Calculated properties

bare AlN(10-10), band of the Mo-O stretch of O bonded to Al and Mo (mixed with the Al-O stretch of O bonded to Al and Mo; one mode per cell) at the reacting site after the step MoO2Cl2 → MoO2Cl* + Cl*, 0.9 nm² cell by rev-vdW-DF2 (remark: not checked against measurements; the product may have lower forms) => per-cell infrared absorption intensity for light polarized normal to the surface 0.5 km/mol
unsupported (101) nanosheet comprising 2 cationic layers of t-ZrO2 (P42/nmc), indexed on a 3.6 × 3.6 × 5.2 Å cell, in-plane lattice relaxed, with areas as cut, bare by r2SCAN+rVV10 (remark: this method missed its lab check; the film left that phase as it relaxed, and what it became depends on the search) => percent change in the distance between cation planes 1 and 2 with respect to the bulk (counting inward from each surface and averaging the two) 3.6 %